Calculated properties

Task: estimate the r2SCAN+rVV10 result for PbSnF4 (Aem2).
Answer: static dielectric constant κ 37.4